Computed values

When Ba2LaNbO6 (C2/m, no. 12) is calculated with r2SCAN, the unit-cell edge length a is 10.53 Å, the length of lattice vector b is 6.092 Å and the c-axis length is 6.171 Å.
When the V_N[0] defect (next to 1 Nb, 4 Ta and 1 Ti) in TiTa2Nb2N5 (I4/mmm, no. 139) (50-atom cell, from the pure elements) is calculated with r2SCAN (remark: doubtful: it includes the strain energy of another functional's geometry), the energy of formation is 0.61 eV.
We ran r2SCAN on a nanosheet of r-boron nitride (3 layers) (remark: doubtful) and found that its ionisation energy is 5.85 eV.
We ran PBEsol on HfZrO3S (Pmm2, no. 25) and found that its unit-cell edge length a is 3.507 Å, its length of lattice vector b is 3.890 Å and its c-axis length is 6.334 Å.
We ran rVV10 on a sheet of 2H-TaS2 (P63/mmc) (4 layers) and found that its cleaving energy is 0.50 J/m².
When GaAl4N5 (R3m, no. 160) is calculated with PBE, the computed widest band gap in the vicinity of the Fermi level is 2.946 eV and the computed energy gap between occupied and unoccupied states is 2.946 eV.
When a (001) slab of Hf5Te4 (I4/m, no. 87) (5.7 Å film) is calculated with PBE, the surface energy σ is 1.01 J/m².
When a neutral Se-on-Mo antisite in TiMoS3Se (P3m1) (24-atom cell, from the pure elements) is calculated with r2SCAN+D3(BJ), the energy of formation is 5.82 eV.